With SOGGA11, we obtain for YGeTeO6 (P312) a formation energy of -1.6 eV per atom.

With LDA, we obtain for Ni4Co (I4/mmm, #139) (remark: doubtful) a magnetocrystalline anisotropy (positive for an easy axis) of -0.008 meV/atom and a magnetocrystalline anisotropy per volume (positive for an easy axis) of -0.124 MJ/m³. Measurements on Co0.2Ni0.8 (alloy, Fm-3m) find a magnetic anisotropy constant of -0.0004 MJ/m³ (293 K, K1; composition in %).

With r2SCAN, we obtain for Mn5Ge2 (C2/c, #15) a density of 6.742 g/cm³, a mean distance to the nearest neighbour of 2.574 Å, a lattice constant a of 12.49 Å, a lattice constant b of 4.796 Å, a lattice constant c of 6.936 Å and a β of the conventional cell of 95.24 °.

With r2SCAN+D4, we obtain for Cd3MgSeTe3 (Amm2, #38) a calculated band gap of 1.2 eV.

Calculations on Pt3WS8 (C2/m, #12) with SOGGA (remark: doubtful: it includes the strain energy of another functional's geometry) yield a formation energy of -0.4 eV per atom.

Calculations on CuMoNbTi (Pmmm, #47) (+1% equibiaxial strain in (001)) with r2SCAN yield a lattice constant a of 3.266 Å, a lattice constant b of 6.026 Å, a lattice constant c of 12.74 Å, a density of 7.955 g/cm³, a mean distance to the nearest neighbour of 2.718 Å and a shortest distance from Ti to its first shell of neighbours of 2.689 Å.

With r2SCAN, we obtain for Hf5Pt3 (P-4m2) a formation energy of -0.8 eV per atom.

With r2SCAN, we obtain for Ruddlesden-Popper SnBa2O4 (I4/mmm, #139) (+1.5% shear deformation between [110] and [001]) an energy relative to the unstrained cell of 0.505 meV/atom and a shear stress of 0.655 GPa.

With r2SCAN, we obtain for CoFePCl (Pmm2, #25) a density of states within about 0.2 eV of the Fermi level of 0.617 states/eV per atom and a mean Fermi velocity of 2.441 10⁵ m/s.

Calculations on NaInHfF6 (P312) with WC yield a calculated band gap of 4.3 eV.

Calculations on H8Zn3P2O12 (P21/c) with HSE06 yield a calculated band gap of 6.0 eV.

With PBEsol+DMFT, we obtain for BiInAg3Ni (P3m1, #156) a calculated band gap of 0.0 eV.